First-principles data

DFT (r2SCAN) run on CsRbIn₂O₄ [I-4] finished: mean electronic relative permittivity = 3.446, long-wavelength refractive index (mean over directions) = 1.856, birefringence (extraordinary less ordinary index) = -0.038
OFR2 run on Mo2SiGe [Cmmm], on the lattice of Ti2SiGe finished: theoretical band gap = 0.0 eV